r2SCAN+rVV10 predicts that LaAu3O6 in R-3m, No. 166 has an E_form of -1.03 eV/atom. VASP (PBEsol) gives Mg-doped CuScO2 (10^20.2 cm⁻³) grown at 1100 °C with an anion share of 1 and a Cu share of 0.5 an acceptor ionization energy of 0.256 eV. r2SCAN gives hexagonal TiB2 an E_form of -1.12 eV/atom. As measured, it has a formation enthalpy of -77.4 kcal/mol (298 K, oxygen bomb calorimetry). r2SCAN gives GaHf11N12 in P-6m2, No. 187 a density of 12.69 g/cm^3, a formation energy ΔEcp relative to the most competing phases of 59 meV per atom, an atomization energy per atom of 7.20 eV/atom and a total DOS at the Fermi energy of 0.13 per eV per atom. r2SCAN predicts that the (100) LiPbF3 surface in Pm-3m, No. 221 (remark: perhaps lowered by a distortion) has a surface energy of 0.44 J/m^2. r2SCAN+rVV10 predicts that Lu2Ir2Bi in I4/mmm, No. 139 has an E_form of -0.49 eV/atom. r2SCAN predicts that Nb8AsSe in P21/m has a Wulff-shape surface energy Σγ_hkl A_hkl/ΣA_hkl of 1.24 J/m^2, a dominant facet family's share of the equilibrium crystal shape (ECS) area of 54 %, a flatness of the equilibrium crystal habit of 2.3, a degree of elongation of the equilibrium particle shape of 1.12, a sphericity of the Wulff shape of 0.79 and a formation energy E_f of 5 nm NPs of -0.139 eV/atom. HSE06 gives BaCu2SnSe4 in Ama2, No. 40 a calculated E_gap of 1.53 eV. Measurements on BaCu2SnSe4 (Ama2) find a band gap of 1.72 eV (orthorhombic). HSE06 predicts that ScGeO2N in P63/mmc has a magnetic moment of 0.00 Bohr magnetons per atom. r2SCAN gives NiRh2Te6 in P-31m, No. 162 a magnetic moment of 0.00 Bohr magnetons per atom. r2SCAN+rVV10 predicts that Pd2TlPb4Bi in Cc, No. 9 has a density of 11.75 g/cm^3, a formation energy ΔEcp relative to the most competing phases of 19 meV per atom, an atomization energy per atom of 3.43 eV/atom and a total DOS at the Fermi energy of 0.43 per eV per atom. r2SCAN predicts that Lu2O2Te in P-3m1 has a volume of 17.8 Å3/atom.